TaHf2CN in R3m, No. 160 was studied in PBEsol, where its in-plane ρλ product equals 30.39 10⁻¹⁶ Ω m², its c-axis resistivity–mean free path product equals 19.55 10⁻¹⁶ Ω m², its Hill-averaged Poisson ratio equals 0.241, its polycrystalline longitudinal sound velocity equals 5.580 km s⁻¹, its transverse elastic wave velocity in the polycrystal equals 3.258 km s⁻¹ and its Debye temperature (elastic) equals 453.3 K.

Within optB86b-vdW, Ag in Fm-3m, No. 225 ((111)-plane biaxial strain: -1.5%) is found to have an in-plane ρλ product of 8.344 10⁻¹⁶ Ω m², a c-axis resistivity–mean free path product of 8.529 10⁻¹⁶ Ω m² and an average in-plane stress (tensile positive) of -3.329 GPa.

AgY2Sc in P4/mmm (on the lattice of MgY2Sc) was studied in PBEsol (remark: doubtful: it relaxed to a cell whose proportions differ from the given one's by over 8%), where its in-plane ρλ product equals 11.14 10⁻¹⁶ Ω m² and its c-axis resistivity–mean free path product equals 20.25 10⁻¹⁶ Ω m².

Within PBEsol, InPd in R-3m, No. 166 is found to have an in-plane ρλ product of 12.54 10⁻¹⁶ Ω m², a c-axis resistivity–mean free path product of 7.692 10⁻¹⁶ Ω m² and an energy difference ΔE with respect to the P213 phase of 143.2 meV per atom.

PdTa in P4/nmm, No. 129 was studied in r2SCAN, where its in-plane ρλ product equals 10.04 10⁻¹⁶ Ω m² and its c-axis resistivity–mean free path product equals 20.60 10⁻¹⁶ Ω m².

Au3Zn in P4/mmm was studied in SOGGA11, where its in-plane ρλ product equals 8.617 10⁻¹⁶ Ω m² and its c-axis resistivity–mean free path product equals 9.860 10⁻¹⁶ Ω m².

ordered CaSnSb0.5P0.5 in P4mm, No. 99 was studied in PBEsol, where its in-plane ρλ product equals 19.45 10⁻¹⁶ Ω m², its c-axis resistivity–mean free path product equals 97.97 10⁻¹⁶ Ω m², its Hill-averaged Poisson ratio equals 0.275, its polycrystalline longitudinal sound velocity equals 3.968 km s⁻¹, its transverse elastic wave velocity in the polycrystal equals 2.209 km s⁻¹ and its Debye temperature (elastic) equals 241.7 K.

Within PBEsol, Pd2CuAl in P4/mmm is found to have an in-plane ρλ product of 22.77 10⁻¹⁶ Ω m² and a c-axis resistivity–mean free path product of 13.11 10⁻¹⁶ Ω m².

Within PBEsol, AuPd2 in I4/mmm, No. 139 is found to have an in-plane ρλ product of 6.907 10⁻¹⁶ Ω m² and a c-axis resistivity–mean free path product of 7.713 10⁻¹⁶ Ω m².

Within r²SCAN+rVV10, GaRhV in I4mm, No. 107 is found to have an in-plane ρλ product of 13.67 10⁻¹⁶ Ω m² and a c-axis resistivity–mean free path product of 7.833 10⁻¹⁶ Ω m².

Within r2SCAN, PdAuNiSn in P3m1 is found to have an in-plane ρλ product of 11.73 10⁻¹⁶ Ω m² and a c-axis resistivity–mean free path product of 14.41 10⁻¹⁶ Ω m².

CoTiGe2Si2 in R3m, No. 160 was studied in PBEsol, where its in-plane ρλ product equals 18.49 10⁻¹⁶ Ω m², its c-axis resistivity–mean free path product equals 16.06 10⁻¹⁶ Ω m², its Hill-averaged Poisson ratio equals 0.283, its polycrystalline longitudinal sound velocity equals 6.328 km s⁻¹, its transverse elastic wave velocity in the polycrystal equals 3.481 km s⁻¹ and its Debye temperature (elastic) equals 467.0 K.